Simulation summary

formula	symmetry	method	remark	bulk modulus [GPa]
tetragonal SrGa3Al4	P4/mmm, No. 123	PET-OMat-S (machine-learned potential)	-	56
rhombohedral Ge3SnO6	R-3, No. 148	DFT-PBEsol	-	110
monoclinic In3Cr2NiO6	C2/m, No. 12	PET-OMat-S (machine-learned potential)	not the ground state	124
orthorhombic ScBa2TaO6	Amm2, No. 38	PET-MAD-S 1.6+D3(BJ) (machine-learned potential)	-	129
tetragonal AuInTe2	P-4m2, No. 115	DFT-PBEsol	-	50
Hf3As4	I-43d	PET-OMat-S (machine-learned potential)	-	120
La4SeO3	Pm-3m	DFT-r2SCAN	-	105
cubic HfZr3CN3	Pm-3m, No. 221	DFT (LDA)	-	281
tetragonal ZrCuAg	P4/nmm, No. 129	MACE-MPA-0 (machine-learned potential)	doubtful: it relaxed to a cell whose proportions differ from the given one's by over 8%	91
tetragonal La2AsSe	P4/mmm, No. 123	DFT-PBEsol	-	76
orthorhombic CsRb2MgBr5	Immm, No. 71	DFT-PBEsol	-	16
Ba2Mg2Se3S	Pmm2	PET-MAD-S 1.6 (machine-learned potential)	-	46